compound	space group	case	theory	remark	result
TaCrGaO6	#102	-	HSE	-	ε_inf 5.83; refraction index 2.41; birefringence Δn 0.015; sub-gap reflectivity R 0.172; optical polarizability 13.7 Å³ per formula unit
PrNaO2	#141	-	r²SCAN	-	dω/dP of the highest-frequency phonon 3.5 cm-1/GPa; Grüneisen constant of the highest-frequency vibration 0.70; lowest mode Grüneisen parameter γi, excluding modes below 50 cm-1 -1.1; bulk modulus B 78 GPa
C18H10Ca2CuO14	#2	-	r²SCAN+rVV10 and HSE06	-	ε_inf 2.88; ε_ion 3.57; refraction index 1.70; birefringence Δn 0.274; sub-gap reflectivity R 0.067; optical polarizability 41.8 Å³ per formula unit
AgSbS	#62	-	r²SCAN+rVV10	-	average frequency weighted by the Ag partial VDOS 71 cm⁻¹; average frequency weighted by the Sb partial VDOS 118 cm⁻¹; average frequency weighted by the S partial VDOS 235 cm⁻¹
tellurium trioxide (TeO3)	#12	at 600 K	r²SCAN+rVV10	-	cubic-to-harmonic force ratio in percent at classical thermal displacements 16; Γ_4ph as a percentage of Γ_total for heat-carrying phonons 10; percent of lattice heat conduction due to interband phonon tunneling 2
CrMnK3O8	#160	conduction electrons	HSE06+SOC	The electrons are so heavy that they may hop rather than move in bands, which the calculation assumes	Seebeck coefficient α for a doping density of 1e+18/cm³ at 300 K -823 μV K⁻¹; Seebeck coefficient α for a doping density of 1e+19/cm³ at 300 K -625 μV K⁻¹; Seebeck coefficient α for a doping density of 1e+20/cm³ at 300 K -426 μV K⁻¹; Seebeck coefficient α for a doping density of 1e+21/cm³ at 300 K -225 μV K⁻¹
PrBS3	#33	-	r²SCAN	-	max. longitudinal piezo coefficient e 0.34 C/m²; maximum longitudinal piezoelectric coefficient d33* 5.3 pC/N; maximum piezoelectric strain constant in shear 9.8 pC/N; magnitude of the hydrostatic piezoelectric coefficient dh 2.2 pC/N; maximum longitudinal piezoelectric voltage coefficient 49.8 mV m/N; largest electromechanical coupling k_t² 1.3 %
ZnSnF4	P-1	electrons	HSE06+SOC	-	Seebeck coefficient α for a doping density of 1e+18/cm³ at 600 K -546 μV K⁻¹; Seebeck coefficient α for a doping density of 1e+19/cm³ at 600 K -349 μV K⁻¹; Seebeck coefficient α for a doping density of 1e+20/cm³ at 600 K -165 μV K⁻¹; Seebeck coefficient α for a doping density of 1e+21/cm³ at 600 K -82 μV K⁻¹
KInC2O6	#148	-	r²SCAN	-	√⟨u²⟩ per Cartesian component for K at 0 K 0.060 Å; √⟨u²⟩ per Cartesian component for In at 0 K 0.037 Å; √⟨u²⟩ per Cartesian component for C at 0 K 0.053 Å; √⟨u²⟩ per Cartesian component for O at 0 K 0.064 Å
MnFeF5·2H2O	#74	-	r²SCAN+U	without LO-TO splitting	top zone-centre optical mode 3642 cm⁻¹
Co2O(PO4)	C2/c	-	r²SCAN+U	-	O a-axis RMS displacement at 298 K 0.080 Å; u_rms(O) along b at 298 K 0.078 Å; 298 K rms displacement ⟨u_c²⟩^(1/2) of oxygen atoms 0.088 Å
Ga2CaBa2As4	#12	-	HSE06+SOC	-	undoped σ/τ along the least conducting axis at 300 K 4e-05 ×10¹⁸ per Ω m s; undoped σ/τ along the least conducting axis at 600 K 0.016 ×10¹⁸ per Ω m s; undoped σ/τ along the least conducting axis at 900 K 0.14 ×10¹⁸ per Ω m s
Mg3SeS2	Immm	-	r²SCAN	-	average frequency weighted by the Mg partial VDOS 214 cm⁻¹; average frequency weighted by the Se partial VDOS 144 cm⁻¹; average frequency weighted by the S partial VDOS 222 cm⁻¹
Sc2Se2S	#71	at 300 K	r²SCAN	-	median phonon group velocity (heat-carrying modes, κ_max direction) 2.2 km/s; median τ of heat-carrying phonons along the κ_max direction 13 ps
GaMgAgSe3	#8	-	r²SCAN	-	powder SHG coefficient 24.5 pm/V; largest nonlinear optical coefficient d with fundamental and second harmonic polarised in the same direction 44.4 pm/V; nonlinear optical Miller delta δM 0.164 pm/V
MgSeF6	P21/c	-	HSE	-	ε_inf 2.39; refraction index 1.55; birefringence Δn 0.004; sub-gap reflectivity R 0.046; optical polarizability 8.00 Å³ per formula unit
CrSr2N3	#2	conduction electrons	r²SCAN+SOC	The undoped crystal's own electrons and holes change the coefficient by 10 μV/K or more up to 10¹⁹ per cm³ at 900 K, and the second set's often at heavier doping and lower temperature too. Those values hang on the gap, and on giving electrons and holes the same relaxation time. r2SCAN usually makes a gap too narrow. HSE06 gives these bands a gap of 1.94 eV	Seebeck coefficient α for a doping density of 1e+18/cm³ at 300 K -628 μV K⁻¹; Seebeck coefficient α for a doping density of 1e+19/cm³ at 300 K -430 μV K⁻¹; Seebeck coefficient α for a doping density of 1e+20/cm³ at 300 K -236 μV K⁻¹; Seebeck coefficient α for a doping density of 1e+21/cm³ at 300 K -71 μV K⁻¹
HgCs2F4	#139	-	r²SCAN	-	√⟨u²⟩ per Cartesian component for Cs at 298 K 0.157 Å; √⟨u²⟩ per Cartesian component for Hg at 298 K 0.114 Å; √⟨u²⟩ per Cartesian component for F at 298 K 0.195 Å
olivine-type GdNaGeO4	-	at 300 K	r²SCAN	-	κph 3.8 W/mK; isotopically pure κph 3.9 W/mK; phonon thermal conductivity for a grain size of 100 nm 2.7 W/mK; lattice thermal diffusivity 1.7 mm²/s; volumetric heat capacity at constant volume 2.28 MJ/(m³ K); heat-capacity-weighted anharmonic linewidth-to-frequency ratio in percent 2.3
BiNbO4	P-1	electrons	r²SCAN+SOC	-	Seebeck coefficient α for a doping density of 1e+18/cm³ at 600 K -770 μV K⁻¹; Seebeck coefficient α for a doping density of 1e+19/cm³ at 600 K -572 μV K⁻¹; Seebeck coefficient α for a doping density of 1e+20/cm³ at 600 K -374 μV K⁻¹; Seebeck coefficient α for a doping density of 1e+21/cm³ at 600 K -178 μV K⁻¹
TaMoN	P4/nmm	at 600 K	r²SCAN	-	median speed of heat-carrying phonons along the lowest-κ direction 2.5 km/s; median lifetime of heat-carrying phonons along the direction of lowest thermal conductivity 19 ps
clinohedrite (CaZnSiO4·H2O)	-	-	r²SCAN	signs depend on the cell's orientation	EO coefficient r33 0.31 pm/V; EO coefficient r21 -0.29 pm/V; EO coefficient r31 -0.22 pm/V; EO coefficient r53 0.02 pm/V
Sn2Zn2Ba	#129	-	r²SCAN	-	plasma frequency 4.7 eV; root-mean-square Fermi velocity 0.96 ×10⁶ m/s; density of states at the Fermi level for both spins 0.23 per eV per atom; EPC constant λ 0.37; electron-phonon coupling parameter for transport 0.39; energy below which phonons contribute 50% of the transport coupling constant λtr 8.6 meV
β-tin selenide	-	valence-band holes	HSE06+SOC	-	peak relaxation-time-normalized power factor at 300 K 14 ×10¹⁰ W/(m K² s); peak relaxation-time-normalized power factor at 600 K 42 ×10¹⁰ W/(m K² s); peak relaxation-time-normalized power factor at 900 K 70 ×10¹⁰ W/(m K² s)
NbSb3(PO4)6	R3	-	r²SCAN	-	powder SHG coefficient 0.91 pm/V; largest nonlinear optical coefficient d with fundamental and second harmonic polarised in the same direction 1.62 pm/V; nonlinear optical Miller delta δM 0.085 pm/V
Li4ZnN6H12	#20	-	r²SCAN	-	average on-site IFC (Li) 76 N/m; average on-site IFC (Zn) 181 N/m; average on-site IFC (N) 549 N/m; average on-site IFC (H) 256 N/m
Sc2SiS	Cmcm	-	r²SCAN	-	bulk resistivity at room temperature 39.0 μΩ·cm
Cd2OS	Cm	holes	r²SCAN+SOC	The undoped crystal's own electrons and holes change the coefficient by 10 μV/K or more up to 10¹⁸ per cm³ at 600 K and up to 10¹⁹ at 900 K, and the second set's often at heavier doping and lower temperature too. Those values, of which some even have their sign reversed, hang on the gap, and on giving electrons and holes the same relaxation time. r2SCAN usually makes a gap too narrow. HSE06 gives these bands a gap of 1.19 eV	Seebeck coefficient α for a doping density of 1e+18/cm³ at 600 K 506 μV K⁻¹; Seebeck coefficient α for a doping density of 1e+19/cm³ at 600 K 476 μV K⁻¹; Seebeck coefficient α for a doping density of 1e+20/cm³ at 600 K 282 μV K⁻¹; Seebeck coefficient α for a doping density of 1e+21/cm³ at 600 K 100 μV K⁻¹
BiSiSe3	#148	-	r²SCAN+rVV10	-	average linear thermal expansion coefficient at 300 K 12.2 10⁻⁶/K; coefficient of thermal expansion at 300 K in the full quasiharmonic approximation 13.6 10⁻⁶/K; thermodynamic Gruneisen parameter (300 K) 0.59; rate of pressure rise with temperature at constant volume at 300 K 0.83 MPa/K; relative volume increase due to zero-point motion 0.29 % of volume; equilibrium volume at 300 K 27.72 Å³/atom
SnKAs	#186	-	HSE06+SOC	-	intrinsic Seebeck coefficient at 600 K -370 μV K⁻¹; intrinsic Seebeck coefficient at 900 K -246 μV K⁻¹
yttrium thiophosphate (YPS4)	#142	-	r²SCAN	-	specific isochoric heat capacity cv at T = 298 K 0.517 J/(g K)
IrNdSi3	#107	valence-band holes	HSE	-	peak relaxation-time-normalized power factor at 300 K 0.72 ×10¹⁰ W/(m K² s); peak relaxation-time-normalized power factor at 600 K 1.8 ×10¹⁰ W/(m K² s); peak relaxation-time-normalized power factor at 900 K 2.5 ×10¹⁰ W/(m K² s)